Simulation summary

When the band of the antisymmetric N-H stretch of NH2 bonded to Si (one mode per cell) at the reacting site after the step N-H* + HfCl4 → N-HfCl3* + HCl on NH2/NH-terminated β-Si3N4(0001) (6.0 NH2 nm⁻², 6.0 NH nm⁻²) (slab model with a cell area of 1.5 nm²) is calculated with rev-vdW-DF2 (remark: not checked against measurements; the product may have lower forms), the infrared intensity (per cell, field normal to the surface) is 1.3 km/mol. When the band of the torsion of OH bonded to Ga (one mode per cell) at the reacting site before the step O-H* + O-AlMe2* → (O)2AlMe* + CH4 (earlier: AlMe3 monomer binds at O-H and loses Me as CH4) on amorphous InGaZnO4 surface carrying 6.9 × 10¹⁴ OH/cm² (slab model with a cell area of 1.2 nm²) is calculated with rev-vdW-DF2 (remark: not checked against measurements; one small patch, and a learned potential made the glass), the infrared intensity (per cell, field normal to the surface) is 10 km/mol. We ran DFT-PBEsol on the band of the antisymmetric C-H stretch of CH3 bonded to Si (2 modes per cell) at the reacting site after the step SiH3CH3(g) → SiH2CH3* + H* (at neighbouring atoms of two dimers in one row (bare Ge and bare Ge)) on clean (2 × 1) Si(001) surface (slab model with a cell area of 2.4 nm²) (remark: not checked against measurements; the product may have lower forms) and found that its infrared intensity (per cell, field normal to the surface) is 0.1 km/mol. We ran DFT-PBEsol on the band of the antisymmetric C-H stretch of CH3 bonded to N (10 modes per cell) at the reacting site after the step Ti(NMe2)4 → Ti(NMe2)3* + NMe2* on clean (0001) surface of ruthenium (slab model with a cell area of 1.0 nm²) (remark: not checked against measurements; the product may have lower forms) and found that its infrared intensity (per cell, field normal to the surface) is 85 km/mol. We ran DFT-PBEsol on the band of the bend of OH bonded to Si (mixed with the motion of the slab's own bonds; Si-O stretch of OH bonded to Si; the lower in wavenumber of 2 such; 2 modes per cell) at the reacting site before the step O-HfCl3* + N2H4 → O-HfCl2(NHNH2)* + HCl (earlier: HfCl4 binds at O-H and loses Cl as HCl) on Q³ α-cristobalite SiO2(101) surface (4.9 SiOH nm⁻²) (slab model with a cell area of 1.6 nm²) (remark: not checked against measurements; less sure, as it couples to atoms that were held; rough, from few k-points) and found that its infrared intensity (per cell, summed over both in-plane directions) is 390 km/mol. When the band of the torsion of CH3 bonded to Si (mixed with the skeletal bend at OH bonded to two Al; 3 modes per cell) at the reacting site before the step O-SiMe3* + ZnEt2 → O-ZnEt* + SiMe3Et (earlier: SiMe3(NMe2) binds at O-H and loses NMe2 as HNMe2) on α-Al2O3(0001) (hydroxylated, bridging OH: 15.3 nm⁻²) (slab model with a cell area of 1.4 nm²) is calculated with rev-vdW-DF2 (remark: not checked against measurements; less sure, as it couples to atoms that were held), the infrared intensity (per cell, field normal to the surface) is 7.8 km/mol. When the band of the bend of OH bonded to two Hf (the 3rd highest in wavenumber of 5 such; 2 modes per cell) at the reacting site before the step O-H* + RuCp2 → O-Ru(C5H5)* + CpH on hydroxylated (-111) surface of monoclinic HfO2 with 2.3 terminal OH/nm² and 2.3 bridging OH/nm² (slab model with a cell area of 1.3 nm²) is calculated with rev-vdW-DF2 (remark: not checked against measurements), the infrared intensity (per cell, field normal to the surface) is 6.8 km/mol. When the band of the symmetric C-H stretch of CH3 bonded to Al (one mode per cell) at the reacting site after the step AlMe3 → AlMe2* + Me* on bare Mo(110) (1.1 nm² cell) is calculated with rev-vdW-DF2 (remark: not checked against measurements; the product may have lower forms), the infrared intensity (per cell, field normal to the surface) is 8.5 km/mol. We ran DFT-PBEsol on the band of the bend of OH bonded to three Rh (mixed with the antisymmetric Rh-O stretch of OH bonded to three Rh; 2 modes per cell) at the reacting site after the step H2O → OH* + H* (H2O dissociates at a bond to H) on clean (111) surface of rhodium (slab model with a cell area of 1.0 nm²) (remark: not checked against measurements; the product may have lower forms) and found that its infrared intensity (per cell, field normal to the surface) is 0.0 km/mol. When the band of the Ge-B stretch of BH2 bonded to two Ge (mixed with the skeletal bend at GeH bonded to B and two Ge; the higher in wavenumber of 2 such; one mode per cell) at the reacting site after the step BH3(g) → BH2* + H* (at the two atoms of one dimer (bare Ge and bare Ge)) on clean (2 × 1) Ge(001) surface (slab model with a cell area of 2.6 nm²) is calculated with r²SCAN+rVV10 (remark: not checked against measurements; other bonds also changed, which the equation doesn't show; the product may have lower forms), the infrared intensity (per cell, field normal to the surface) is 0.6 km/mol.